Calculated properties

NaAsS2 (Fdd2) / PBEsol, of the electrons alone, at long wavelengths / RI: 2.984 / Δn: 0.463
Ca3Tb2Si3O12 (Ia-3d) / PBEsol, of the electrons alone, at long wavelengths / RI: 1.865 / Δn: 0.000
(C4H5O2N3)(NH3) (P1) / HSE06+D3, of the electrons alone, at long wavelengths / RI: 1.634 / Δn: 0.443
CsNaLi3Cl5 (Pmc21) / r2SCAN, of the electrons alone, at long wavelengths / RI: 1.561 / Δn: 0.017
SrZrO3 (P4mm) / r2SCAN, of the electrons alone, at long wavelengths / RI: 2.040 / Δn: 0.011
NbVO5 (P4) / r2SCAN, of the electrons alone, at long wavelengths / RI: 2.247 / Δn: 0.345
TlAlO2 (Fd-3m) / r2SCAN, of the electrons alone, at long wavelengths / RI: 2.210 / Δn: 0.000
NaCe2N3 (Immm) / r2SCAN, of the electrons alone, at long wavelengths / RI: 3.091 / Δn: 0.325